Within r²SCAN, manganese incorporated on the nickel sublattice (site 3 of 4) in ordered NiGe₀.₂₅Si₀.₇₅ (space group Pm, No. 6) (1 out of 16) is found to have a density of states N(E) averaged over approximately EF ± 0.4 eV of 0.285 states/eV per atom, a spin polarization near the Fermi level of -5.33 %, a total magnetic moment per cell of 1.269 μB and a maximum local spin moment of 1.411 μB.
Within MS2, Ti₂HfCN₂ (space group P3m1, No. 156) is found to have a density of states N(E) averaged over approximately EF ± 0.4 eV of 0.339 states/eV per atom.
Within GGA-PBEsol, boron incorporated on the carbon sublattice in Ti₄CN₃ (space group R3̄m, No. 166) (1 out of 4) is found to have a density of states N(E) averaged over approximately EF ± 0.4 eV of 0.354 states/eV per atom.
Within PW91, TiWAlC (space group P3̄m1, No. 164) is found to have a density of states N(E) averaged over approximately EF ± 0.4 eV of 0.366 states/eV per atom.